Simulation summary

RPBE//rev-vdW-DF2 predicts that the splitting of an adsorbed N2 molecule into 2 N adatoms on Si-precovered Mo(110), Si coverage 16.9 nm⁻² (cell cross-section 1.12 nm^2) (remark: the barrier may be too high, as the path starts above the reactants' lowest state; a lower path, on which other bonds change too, may exist; it binds differently on the clean surface) has a coverage-induced shift of the transition-state energy from its clean-surface value, both relative to the gas phase of 2.28 eV.
optB88-vdW//rev-vdW-DF2 gives the reaction RuCp2* → Ru(Cp)* + (Cp)* on Ru(0001) precovered with 1.9 (Cp) per nm² (cell cross-section 1.59 nm^2) (remark: the same calculation in rev-vdW-DF2 missed its lab check on clean surfaces' barriers; DFT didn't follow the whole path; it binds differently on the clean surface; the clean surface's value is doubtful) a coverage-induced shift of the transition-state energy from its clean-surface value, both relative to the gas phase of 0.61 eV.